First-principles data

[hybrid DFT (HSE06)] Li₂PtCl₆ (Fm3̄m): E_f = -0.99 eV per atom
[SOGGA11] MnNi₂Bi (P4/mmm): DOS near EF (about ±0.4 eV) = 0.864 states/eV per atom, largest atomic spin magnetic moment = 3.479 μB